Simulation summary

rock-salt TiC (+2.25% shear strain between [110] and [001]) was studied in PBEsol, where its intrinsic resistivity at 300 K equals 12.1 uOhm cm. When unstrained TiC (cubic, Fm-3m) is measured, the resistivity is 52.5 μΩ cm.